DFT results

| Compound | Symmetry | Case | Method | Remark | Substitution energy [eV] |
|---|---|---|---|---|---|
| tetragonal MnIr4Ga3 | I4/mmm | Mg_Mn, 1 in every 4 substituted | DFT-r2SCAN | - | -0.3 |
| orthorhombic silver(III) oxide | Fdd2 | Sc_Ag, 1 in every 12 substituted | DFT-HSE06 | - | -9.4 |
| tetragonal Sc2MoGa5 | I4mm | Mg_Sc, 1 in every 8 substituted | PET-MAD-S 1.6 (machine-learned potential) | - | 1.4 |
| rhombohedral MnCr2TiSe6 | R3 | Sn_Cr (site 1 of 2), 1 in every 6 substituted | SCAN+rVV10 | doubtful: it includes the strain energy of another functional's geometry | 1.6 |
| rutile tin dioxide | P42/mnm | Mg_Sn, 1 in every 8 substituted | DFT-PBEsol | - | 2.1 |
| MgTiF6 | Fm-3m | Cu substituting for Mg, 1 in 8 | DFT-PBEsol | - | 6.8 |
| trigonal SrBi2O6 | P-31m | P_O, 1 in every 18 substituted | BLYP | doubtful: it includes the strain energy of another functional's geometry | 0.7 |
| orthorhombic Ca3Zn | Cmcm | Zr_Ca (6-fold site), 1 in every 18 substituted | DFT-PBEsol | doubtful | 1.1 |